Simulation summary

Calculations on orthorhombic CaY2Ge4O12 (space group No. 67) with HSE yield a theoretical Eg^dir of 5.23 eV.